First-principles data

| formula | system | theory | remark | total electron-impact ionization cross section at 50 eV [Å²] | total electron-impact ionization cross section at 70 eV [Å²] | total electron-impact ionization cross section at 100 eV [Å²] | total electron-impact ionization cross section at 200 eV [Å²] | total electron-impact ionization cross section at 500 eV [Å²] | total electron-impact ionization cross section at 1000 eV [Å²] |
|---|---|---|---|---|---|---|---|---|---|
| gaseous GeEt3 | name: triethylgermanium | binary-encounter-Bethe (BEB) theory on Hartree-Fock orbitals with an ωB97M-V threshold | not checked against measurements | 19.6 | 20.5 | 19.6 | 15.2 | 8.77 | 5.27 |
| gaseous AlH(NMe2) | name: (dimethylamido)hydridoaluminium | binary-encounter-Bethe (BEB) theory on Hartree-Fock orbitals with an ωB97M-V threshold | not checked against measurements | 11.1 | 11.5 | 10.9 | 8.43 | 4.84 | 2.91 |
| gaseous RhCp(NMe3) | name: (cyclopentadienyl)(trimethylamine)rhodium | binary-encounter-Bethe (BEB) theory on Hartree-Fock orbitals with an ωB97M-V threshold | not checked against measurements; Hartree-Fock's electronic state may differ from DFT's | 26.8 | 28.3 | 27.6 | 22.1 | 13.1 | 7.94 |
| gaseous Pt(acac)2 | name: bis(acetylacetonato)platinum | binary-encounter-Bethe (BEB) theory on Hartree-Fock orbitals with an ωB97M-V threshold | not checked against measurements; Hartree-Fock's electronic state may differ from DFT's | 30.3 | 33.0 | 33.0 | 27.2 | 16.5 | 10.1 |
| gaseous Sc(OH) | name: hydroxoscandium | binary-encounter-Bethe (BEB) theory on Hartree-Fock orbitals with an ωB97M-V threshold | not checked against measurements; its ionization threshold is unsure; Hartree-Fock's electronic state may differ from DFT's; spin-contaminated | 7.21 | 7.05 | 6.55 | 5.01 | 2.91 | 1.77 |
| gaseous Hf(NMe2)(OH)2 | name: (dimethylamido)dihydroxohafnium | binary-encounter-Bethe (BEB) theory on Hartree-Fock orbitals with an ωB97M-V threshold | not checked against measurements; Hartree-Fock's electronic state may differ from DFT's | 14.9 | 15.9 | 15.7 | 12.7 | 7.60 | 4.65 |
| gaseous InMe2(Me-amd) | name: (N,N'-dimethylacetamidinato)dimethylindium | binary-encounter-Bethe (BEB) theory on Hartree-Fock orbitals with an ωB97M-V threshold | not checked against measurements | 22.6 | 24.1 | 23.7 | 19.1 | 11.4 | 6.97 |
| gaseous Mo(EtCp)(CO)2 | name: dicarbonyl(ethylcyclopentadienyl)molybdenum | binary-encounter-Bethe (BEB) theory on Hartree-Fock orbitals with an ωB97M-V threshold | not checked against measurements; its ionization threshold is unsure; Hartree-Fock's electronic state may differ from DFT's | 24.2 | 26.0 | 25.6 | 20.7 | 12.4 | 7.56 |
| gaseous Ag(NH3) | name: amminesilver | binary-encounter-Bethe (BEB) theory on Hartree-Fock orbitals with an ωB97M-V threshold | not checked against measurements; Hartree-Fock's electronic state may differ from DFT's | 8.55 | 8.84 | 8.61 | 7.05 | 4.33 | 2.68 |
| gaseous RhCp(CO)(PMe3) | name: carbonyl(cyclopentadienyl)(trimethylphosphine)rhodium | binary-encounter-Bethe (BEB) theory on Hartree-Fock orbitals with an ωB97M-V threshold | not checked against measurements; Hartree-Fock's electronic state may differ from DFT's | 29.0 | 30.9 | 30.2 | 24.3 | 14.4 | 8.75 |
| gaseous Ir(thd) | name: (2,2,6,6-tetramethyl-3,5-heptanedionato)iridium | binary-encounter-Bethe (BEB) theory on Hartree-Fock orbitals with an ωB97M-V threshold | not checked against measurements; Hartree-Fock's electronic state may differ from DFT's | 33.9 | 36.2 | 35.6 | 28.6 | 17.0 | 10.4 |
| gaseous InH2(OH2) | name: aquadihydridoindium | binary-encounter-Bethe (BEB) theory on Hartree-Fock orbitals with an ωB97M-V threshold | not checked against measurements | 7.34 | 7.64 | 7.40 | 6.02 | 3.70 | 2.30 |
| gaseous Co(MeCp)(CO)2 | name: dicarbonyl(methylcyclopentadienyl)cobalt | binary-encounter-Bethe (BEB) theory on Hartree-Fock orbitals with an ωB97M-V threshold | not checked against measurements; its ionization threshold is unsure; Hartree-Fock's electronic state may differ from DFT's | 18.0 | 20.0 | 20.3 | 17.3 | 10.8 | 6.74 |
| gaseous Ni(CO)3(CNMe) | name: tricarbonyl(methyl isocyanide)nickel | binary-encounter-Bethe (BEB) theory on Hartree-Fock orbitals with an ωB97M-V threshold | not checked against measurements; its ionization threshold is unsure; Hartree-Fock's electronic state may differ from DFT's | 13.7 | 15.7 | 16.4 | 14.6 | 9.55 | 6.08 |
| gaseous RhCp(CO)(NMe3) | name: carbonyl(cyclopentadienyl)(trimethylamine)rhodium | binary-encounter-Bethe (BEB) theory on Hartree-Fock orbitals with an ωB97M-V threshold | not checked against measurements; Hartree-Fock's electronic state may differ from DFT's | 27.7 | 29.7 | 29.3 | 23.7 | 14.2 | 8.64 |
| gaseous iPrCpH | name: 1-isopropylcyclopentadiene | binary-encounter-Bethe (BEB) theory on Hartree-Fock orbitals with an ωB97M-V threshold | not checked against measurements | 17.8 | 18.9 | 18.4 | 14.6 | 8.51 | 5.15 |
| gaseous SnH2(NH2) | name: amidodihydridotin | binary-encounter-Bethe (BEB) theory on Hartree-Fock orbitals with an ωB97M-V threshold | not checked against measurements | 7.49 | 7.56 | 7.07 | 5.32 | 3.00 | 1.78 |
| gaseous Cu(NHMe) | name: (methylamido)copper | binary-encounter-Bethe (BEB) theory on Hartree-Fock orbitals with an ωB97M-V threshold | not checked against measurements; Hartree-Fock's electronic state may differ from DFT's | 7.86 | 8.57 | 8.72 | 7.65 | 5.04 | 3.24 |
| gaseous ZnCl(NiPr2) | name: chloro(diisopropylamido)zinc | binary-encounter-Bethe (BEB) theory on Hartree-Fock orbitals with an ωB97M-V threshold | not checked against measurements | 21.6 | 23.1 | 22.7 | 18.4 | 11.1 | 6.86 |
| gaseous Rh(EtCp)(C2H4)2 | name: (ethylcyclopentadienyl)bis(ethylene)rhodium | binary-encounter-Bethe (BEB) theory on Hartree-Fock orbitals with an ωB97M-V threshold | not checked against measurements; Hartree-Fock's electronic state may differ from DFT's | 29.9 | 31.8 | 31.0 | 24.8 | 14.6 | 8.89 |
| gaseous Ni(PH3) | name: (phosphine)nickel | binary-encounter-Bethe (BEB) theory on Hartree-Fock orbitals with an ωB97M-V threshold | not checked against measurements; its ionization threshold is unsure; Hartree-Fock's electronic state may differ from DFT's | 8.24 | 8.82 | 8.84 | 7.65 | 5.02 | 3.22 |
| gaseous Ga(NEt2) | name: (diethylamido)gallium | binary-encounter-Bethe (BEB) theory on Hartree-Fock orbitals with an ωB97M-V threshold | not checked against measurements | 15.5 | 16.3 | 15.9 | 12.7 | 7.58 | 4.68 |
| gaseous GaMePh | name: methyl(phenyl)gallium | binary-encounter-Bethe (BEB) theory on Hartree-Fock orbitals with an ωB97M-V threshold | not checked against measurements | 17.8 | 18.7 | 18.1 | 14.4 | 8.58 | 5.28 |
| gaseous BH(OtBu) | name: (tert-butoxo)hydridoboron | binary-encounter-Bethe (BEB) theory on Hartree-Fock orbitals with an ωB97M-V threshold | not checked against measurements | 12.8 | 13.7 | 13.5 | 10.9 | 6.43 | 3.91 |
| gaseous Ir(EtCp)(cod) | name: (1,5-cyclooctadiene)(ethylcyclopentadienyl)iridium | binary-encounter-Bethe (BEB) theory on Hartree-Fock orbitals with an ωB97M-V threshold | not checked against measurements; Hartree-Fock's electronic state may differ from DFT's | 39.1 | 41.4 | 40.3 | 31.9 | 18.7 | 11.4 |
| gaseous Zr(NEtMe) | name: (ethylmethylamido)zirconium | binary-encounter-Bethe (BEB) theory on Hartree-Fock orbitals with an ωB97M-V threshold | not checked against measurements; Hartree-Fock's electronic state may differ from DFT's; a ground state's spin is unsure | 16.0 | 16.3 | 15.5 | 11.9 | 6.90 | 4.16 |
| gaseous InMe(acac) | name: (acetylacetonato)(methyl)indium | binary-encounter-Bethe (BEB) theory on Hartree-Fock orbitals with an ωB97M-V threshold | not checked against measurements | 18.9 | 20.4 | 20.3 | 16.7 | 10.1 | 6.23 |
| gaseous CuCp(NCMe) | name: (acetonitrile)(cyclopentadienyl)copper | binary-encounter-Bethe (BEB) theory on Hartree-Fock orbitals with an ωB97M-V threshold | not checked against measurements; Hartree-Fock's electronic state may differ from DFT's | 18.8 | 20.3 | 20.2 | 16.9 | 10.5 | 6.57 |
| gaseous LuF2 | name: lutetium difluoride | binary-encounter-Bethe (BEB) theory on Hartree-Fock orbitals with an ωB97M-V threshold | not checked against measurements; Hartree-Fock's electronic state may differ from DFT's | 5.08 | 5.68 | 5.91 | 5.39 | 3.76 | 2.55 |
| gaseous GaMe(hfac) | name: (hexafluoroacetylacetonato)(methyl)gallium | binary-encounter-Bethe (BEB) theory on Hartree-Fock orbitals with an ωB97M-V threshold | not checked against measurements | 16.4 | 19.2 | 20.4 | 18.3 | 12.0 | 7.64 |
| gaseous Cr(acac) | name: (acetylacetonato)chromium | binary-encounter-Bethe (BEB) theory on Hartree-Fock orbitals with an ωB97M-V threshold | not checked against measurements; Hartree-Fock's electronic state may differ from DFT's | 15.4 | 16.6 | 16.5 | 13.7 | 8.35 | 5.16 |
| gaseous Ga(dmae) | name: (2-dimethylaminoethoxo)gallium | binary-encounter-Bethe (BEB) theory on Hartree-Fock orbitals with an ωB97M-V threshold | not checked against measurements | 15.4 | 16.6 | 16.4 | 13.4 | 8.17 | 5.07 |